compound	symmetry	theory	remark	electronic thermal conductivity by Wiedemann Franz at 300 K [W/(m K)]	bulk over shear modulus	longitudinal sound speed [km/s]	transverse sound speed [km/s]	mean sound speed [km/s]	Debye temperature [K]	minimum lattice thermal conductivity [W/(m K)]
SrMgZn2Ga	Imm2	r2SCAN	metallic, and in good metals electrons carry most of the heat	38	1.98	4.14	2.28	2.54	270	0.62